formula  space group  method  remark  result
Ba2ScZrO6  #225  DFT (r2SCAN)  -  G 78.8 GPa; Young modulus 200 GPa; Poisson ratio (ν) 0.27; density 5.70 g cm⁻³; bulk modulus B 142 GPa; universal anisotropy index A^U 0.13
CuCr4Se8  #216  DFT (r2SCAN)  -  mean Bader basin volume V_Bader of Cu 14.5 Å3; mean Bader basin volume V_Bader of Cr 10.4 Å3; mean Bader basin volume V_Bader of Se 26.5 Å3
MgPdSn  #216  DFT (r2SCAN)  -  ε1 at 633 nm -12; imaginary part of the relative permittivity at 633 nm 2.8
HfWO4  #65  r2SCAN+U shifted to the HSE06 gap  -  na(589 nm) 2.29; refractive index nb at 589 nm 2.25; index of refraction along c at a wavelength of 589 nm 2.35
Mg2AuAl3  #194  DFT (r2SCAN)  -  absorption cross section per particle volume (C_abs/V) for a small sphere immersed in water, 400 to 700 nm 8.5 μm²/μm³; absorption cross section per particle volume (C_abs/V) for a small sphere immersed in water, 700 to 1350 nm 2.5 μm²/μm³
CaYCu2Ga4  #38  DFT (r2SCAN)  -  resistivity–mean free path product along the worst axis 26.5 ×10⁻¹⁶ Ω m²
LiAgGaF5  #15  DFT (r2SCAN)  -  hole effective mass along a direction 17° from [101] 5.9 m₀; hole mass along the b-axis 28 m₀
Fe3O(TeO3)3Cl  P21/c  r2SCAN+U  -  E_hull 1 meV per atom; density 5.03 g cm⁻³; heat of formation with spin-orbit effects included -1.372 eV per atom
C2H4CuN8O2  P-1  r2SCAN+rVV10  -  Cu local moment 0.71 Bohr magnetons
HfTi4Zn  P4/mmm  DFT (r2SCAN)  -  mean Bader effective charge QB of Hf -0.38 e; mean Bader effective charge QB of Ti 0.38 e; mean Bader effective charge QB of Zn -1.14 e
LaNiIO6  #149  DFT (r2SCAN)  -  net magnetization 0.00 Bohr magnetons per atom
ZnAlPSe  #160  GW (G0W0 from r2SCAN)  -  computed minimum direct band gap 3.44 eV; renormalisation factor Z at the valence-band maximum 0.78; Z_CBM 0.81; computed band gap with SOC 3.24 eV; computed Eg^dir (with SOC) 3.36 eV
La3Y2Au3  #71  DFT (r2SCAN)  -  DOS(EF) (with SOC) 0.86 per eV per atom
SrCuInS3  #63  hybrid DFT (HSE06)  -  computed minimum direct band gap 1.58 eV; computed band gap with SOC 1.58 eV
BaNdFe2O5  #51  r2SCAN+U shifted to the HSE06 gap  4f levels left out  computed absorption onset relative to the band gap 0.57 eV; lowest photon energy with direct absorption coefficient α_dir ≥ 10 μm⁻¹ 3.38 eV; 589 nm absorption coefficient due to k-conserving transitions 0.19 per μm; ideal solar cell efficiency for a 0.5 μm thick absorber with direct absorption only 8.9 %
Sc2ZrPtO  #123  DFT (r2SCAN)  -  interband part of Im ε(ω) at a photon energy of 3 eV 6.0; interband part of Im ε(ω) at a photon energy of 5 eV 9.1